Calculated properties

compound & symmetry & system & method & result \\
\hline
TiNb2 & C2/m & dilute Cu solute & DFT (r2SCAN) & heat of solution of Cu 0.03 eV; heat of solution of Cu at saturation 0.38 eV; change of volume by one atom of Cu -6.8 Å³; excess of the heat at saturation over that from the element 0.35 eV \\
orthorhombic ordered TiGe0.5Si1.5 & C2221 & copper dissolved at low concentration & DFT (r2SCAN) & heat of solution of Cu 1.01 eV; heat of solution of Cu at saturation 1.13 eV; change of volume by one atom of Cu -0.2 Å³ \\
monoclinic ZrHf5N5 & C2/m & copper dissolved at low concentration & DFT (r2SCAN) & heat of solution of Cu 2.50 eV; heat of solution of Cu at saturation 2.72 eV; change of volume by one atom of Cu 12.6 Å³; excess of the heat at saturation over that from the element 0.21 eV \\
Ta2Nb2Pd & Fmmm & dilute Cu solute & DFT (r2SCAN) & heat of solution of Cu -0.04 eV; heat of solution of Cu at saturation -0.02 eV; change of volume by one atom of Cu -2.5 Å³; excess of the heat at saturation over that from the element 0.02 eV \\
Co3Ir7 & C2/m & dilute Cu solute & DFT (r2SCAN) & heat of solution of Cu 0.33 eV; heat of solution of Cu at saturation 0.33 eV; change of volume by one atom of Cu -2.3 Å³; excess of the heat at saturation over that from the element 0.00 eV \\
trigonal Hf3C2N & P-3m1 & copper dissolved at low concentration & DFT (r2SCAN) & heat of solution of Cu 1.96 eV; heat of solution of Cu at saturation 2.20 eV; change of volume by one atom of Cu 9.9 Å³; excess of the heat at saturation over that from the element 0.23 eV \\
Ta & Im-3m & dilute Cu solute & DFT (r2SCAN) & heat of solution of Cu 0.74 eV; heat of solution of Cu at saturation 0.74 eV; change of volume by one atom of Cu -5.7 Å³; excess of the heat at saturation over that from the element 0.00 eV \\
tetragonal CrW8 & I4/mmm & copper dissolved at low concentration & DFT (r2SCAN) & heat of solution of Cu 1.12 eV; heat of solution of Cu at saturation 1.12 eV; change of volume by one atom of Cu 0.6 Å³; excess of the heat at saturation over that from the element 0.00 eV \\
MoGe2 & Pnma & dilute Cu solute & DFT (r2SCAN) & heat of solution of Cu 1.58 eV; heat of solution of Cu at saturation 1.58 eV; change of volume by one atom of Cu -1.7 Å³ \\
cubic Ni4Co25 & I-43m & copper dissolved at low concentration & DFT (r2SCAN) & heat of solution of Cu 0.09 eV; heat of solution of Cu at saturation 0.09 eV; change of volume by one atom of Cu 1.1 Å³; excess of the heat at saturation over that from the element 0.00 eV \\
hexagonal Fe3Hf & P63/mmc & copper dissolved at low concentration & DFT (r2SCAN) & heat of solution of Cu 0.25 eV; heat of solution of Cu at saturation 0.25 eV; change of volume by one atom of Cu 0.7 Å³; excess of the heat at saturation over that from the element 0.00 eV \\
monoclinic MoTi5N6 & C2/m & copper dissolved at low concentration & DFT (r2SCAN) & heat of solution of Cu 1.40 eV; heat of solution of Cu at saturation 1.40 eV; change of volume by one atom of Cu 0.2 Å³; excess of the heat at saturation over that from the element 0.00 eV \\
V2B3 & Cmcm & dilute Cu solute & DFT (r2SCAN) & heat of solution of Cu 1.53 eV; heat of solution of Cu at saturation 1.53 eV; change of volume by one atom of Cu 0.2 Å³; excess of the heat at saturation over that from the element 0.00 eV \\
monoclinic Ta5HfC5 & C2/m & copper dissolved at low concentration & DFT (r2SCAN) & heat of solution of Cu 2.27 eV; heat of solution of Cu at saturation 2.27 eV; change of volume by one atom of Cu -0.2 Å³; excess of the heat at saturation over that from the element 0.00 eV \\
tetragonal Ir3Co & I4/mmm & copper dissolved at low concentration & DFT (r2SCAN) & heat of solution of Cu 0.22 eV; heat of solution of Cu at saturation 0.22 eV; change of volume by one atom of Cu 0.0 Å³; excess of the heat at saturation over that from the element 0.00 eV \\
HfZr2N & Cmc21 & dilute Cu solute & DFT (r2SCAN) & heat of solution of Cu 1.62 eV; heat of solution of Cu at saturation 2.19 eV; change of volume by one atom of Cu 11.2 Å³; excess of the heat at saturation over that from the element 0.57 eV \\